[GGA-PBEsol] NiAs-type aluminum phosphide [P6₃/mmc], (112̄0)-plane biaxial strain: -1.5%: density of electronic states g(E) within roughly 0.2 eV on either side of the Fermi level = 0.159 states/eV per atom, Fermi velocity averaged over the Fermi surface = 6.141 10⁵ m/s, total energy per atom referenced to zero strain = 4.687 meV atom⁻¹, mean in-plane normal stress in the tension-positive convention = -3.114 GPa
[r²SCAN+SOC] orthorhombic La₂Sc₂HfZrPt₄ [C222], +4.5% [100]/[001] shear strain: density of electronic states g(E) within roughly 0.2 eV on either side of the Fermi level = 0.845 states/eV per atom
[optB88-vdW] tetragonal barium copper arsenide (BaCu₆As₂) [P4/mmm]: density of electronic states g(E) within roughly 0.2 eV on either side of the Fermi level = 0.301 states/eV per atom
[PBEsol+U] tetragonal Gd₂AgZn intermetallic [P4/mmm], (001)-plane biaxial strain: +1%: density of electronic states g(E) within roughly 0.2 eV on either side of the Fermi level = 0.708 states/eV per atom, Fermi velocity averaged over the Fermi surface = 3.640 10⁵ m/s, spin polarization ratio near the Fermi energy = 24.69 %, max. atomic spin moment m_s = 7.024 Bohr magnetons
[r²SCAN] tetragonal ScNbCoZn intermetallic [P4mm]: density of electronic states g(E) within roughly 0.2 eV on either side of the Fermi level = 0.761 states/eV per atom, Fermi velocity averaged over the Fermi surface = 2.663 10⁵ m/s
[LDA] orthorhombic iridium indium boride (Ir₂InB) [Cmcm], +1% strain applied along the [010] axis (remark: doubtful: the average over energy may be far from the value at the Fermi level itself, and can even change the other way): density of electronic states g(E) within roughly 0.2 eV on either side of the Fermi level = 0.322 states/eV per atom
[HSE] monoclinic Co₂Pt₂Cu₃ intermetallic [C2/m], (001)-plane biaxial strain: +0.75%: density of electronic states g(E) within roughly 0.2 eV on either side of the Fermi level = 0.300 states/eV per atom, spin polarization ratio near the Fermi energy = -24.78 %, max. atomic spin moment m_s = 2.344 Bohr magnetons
[GGA-PBEsol] cubic iron monosilicide [F4̄3m]: density of electronic states g(E) within roughly 0.2 eV on either side of the Fermi level = 1.554 states/eV per atom, Fermi velocity averaged over the Fermi surface = 1.983 10⁵ m/s, spin polarization ratio near the Fermi energy = -67.90 %, max. atomic spin moment m_s = 1.074 Bohr magnetons, structural energy difference relative to the P213 form = 1394 meV atom⁻¹
[LDA] rhombohedral tungsten carbide (W₄C₃) [R3̄m]: density of electronic states g(E) within roughly 0.2 eV on either side of the Fermi level = 0.482 states/eV per atom
[r²SCAN+SOC] tetragonal zirconium niobium carbide (Zr₄NbC₅) [I4/m]: density of electronic states g(E) within roughly 0.2 eV on either side of the Fermi level = 0.197 states/eV per atom
[GGA-PBEsol] TiTaCo3Cu [R3m]: density of electronic states g(E) within roughly 0.2 eV on either side of the Fermi level = 1.245 states/eV per atom
[AM05] orthorhombic hafnium tantalum germanide (Hf₂TaGe₆) [C222]: density of electronic states g(E) within roughly 0.2 eV on either side of the Fermi level = 0.290 states/eV per atom
[GGA-PBEsol] tetragonal lanthanum palladium platinum germanide (LaPdPtGe₂) [I4̄m2], fixed CaPdPtGe₂ cell: density of electronic states g(E) within roughly 0.2 eV on either side of the Fermi level = 0.649 states/eV per atom, isotropic shear modulus μ (Hill approximation) = 39.83 GPa, Hill-averaged Young's modulus = 109.1 GPa, C11 = 197.8 GPa, C12 = 81.24 GPa, C13 = 126.5 GPa
[HSE] rhombohedral cobalt palladium platinum sulfide (CoPd₂PtS₆) [R3̄], fixed CoPd₂PtSe₆ cell: density of electronic states g(E) within roughly 0.2 eV on either side of the Fermi level = 0.377 states/eV per atom
[TM] hexagonal Au₅Zn intermetallic [P6̄2m], -1% strain applied along the [0001] axis: density of electronic states g(E) within roughly 0.2 eV on either side of the Fermi level = 0.278 states/eV per atom
[GGA-PBEsol] B2 plutonium monoselenide: density of electronic states g(E) within roughly 0.2 eV on either side of the Fermi level = 2.015 states/eV per atom, Fermi velocity averaged over the Fermi surface = 0.977 10⁵ m/s, spin polarization ratio near the Fermi energy = 91.42 %, isotropic shear modulus μ (Hill approximation) = 46.02 GPa, Hill-averaged Young's modulus = 117.3 GPa, C11 = 146.5 GPa